Simulation summary

Within RPBE on rescaled r2SCAN geometries, cleavage along a (10-10) plane doped with Pt at Ta sites in TaN [No. 187] (WC-type lattice, Pt density 2.95 nm⁻² or 1 in 4 primitive plane cells, charge-neutral cell, cut between atomic layers 1.70 Å apart, exposing N on one side and Ta on the other) (remark: not checked against measurements; may be of another magnetic state; the clean faces are a reconstruction, which may need heat to form) is found to have a segregation energy per Pt atom from the bulk to the relaxed fracture surface (negative for an embrittler) of -1.33 eV, a relative change in relaxed work of separation with respect to the pure crystal of -21.2 % and a Griffith work of fracture after relaxation (both fracture surfaces together) of 2.30 J m⁻².